| compound | space group | case | theory | remark | result |
|---|---|---|---|---|---|
| TiRhPtZn | I-4m2 | (100) surface, 4.0 Å film | AM05 | - | density of states within about 0.2 eV of the Fermi level 0.681 states/eV per atom |
| ErCo2Si2 | I4/mmm, tetragonal | - | r2SCAN | - | density of states within about 0.2 eV of the Fermi level 1.391 states/eV per atom; spin polarisation near the Fermi level -73.75 %; largest spin moment on one atom 2.668 μB |
| (100) CaMgZn2Al surface | I-4m2, tetragonal | thickness t = 6.3 Å | LDA | - | density of states within about 0.2 eV of the Fermi level 0.610 states/eV per atom |
| (100) Sc5SbSe5 surface | C2/m, monoclinic | thickness t = 17.3 Å | TM | - | density of states within about 0.2 eV of the Fermi level 0.452 states/eV per atom |
| LaCo2Ga5 | Immm, orthorhombic | - | r2SCAN-L | - | density of states within about 0.2 eV of the Fermi level 0.532 states/eV per atom |
| CrIrGa2 | Fm-3m, cubic | - | WC | - | density of states within about 0.2 eV of the Fermi level 0.444 states/eV per atom; mean Fermi velocity 3.485 10⁵ m/s; spin polarisation near the Fermi level -7.81 %; largest spin moment on one atom 2.622 μB |
| RuPtP | - | (110) slab, approx. thickness 8 Å, Ir instead of the outermost Pt | HISS+SOC | - | density of states within about 0.2 eV of the Fermi level 0.367 states/eV per atom |
| Mg3Zn2In | P4/mmm | (110) surface, 9.2 Å film | r2SCAN+SOC | doubtful | density of states within about 0.2 eV of the Fermi level 0.443 states/eV per atom |
| (100) Ba3Al2Ge2 surface | Immm, orthorhombic | thickness t = 10.8 Å | BEEF-vdW | - | density of states within about 0.2 eV of the Fermi level 0.984 states/eV per atom |
| CaAg2In | - | (10-10) slab, roughly 8 angstroms thick, using the ordered phase's crystallographic axes | BEEF-vdW | - | density of states within about 0.2 eV of the Fermi level 0.609 states/eV per atom |
| wurtzite MnTe | P63mc | (11-20) surface, 6.6 Å film | PBEsol | not the ground state; doubtful | density of states within about 0.2 eV of the Fermi level 0.419 states/eV per atom; spin polarisation near the Fermi level -57.80 % |
| PtTa2S2Se4 | C2/m, monoclinic | ultrathin sheet, number of layers: 1 | r2SCAN-L | - | density of states within about 0.2 eV of the Fermi level 0.151 states/eV per atom |
| (11-20) Li3SmBi2 surface | P-3m1, trigonal | thickness t = 7.0 Å | PBEsol | - | density of states within about 0.2 eV of the Fermi level 1.938 states/eV per atom; spin polarisation near the Fermi level 76.17 %; largest spin moment on one atom 5.625 μB |
| Cu2Sb2Se5 | C2/m, monoclinic | ultrathin sheet, 2-layer stack | r2SCAN+D3(BJ) | - | density of states within about 0.2 eV of the Fermi level 0.537 states/eV per atom |
| Ta5Te2 | I4/mmm, tetragonal | - | rMS-RPBEl | - | density of states within about 0.2 eV of the Fermi level 0.743 states/eV per atom |
| ordered YGa0.2Al0.8 | P4/mmm, tetragonal | - | HSE06 | - | density of states within about 0.2 eV of the Fermi level 0.295 states/eV per atom |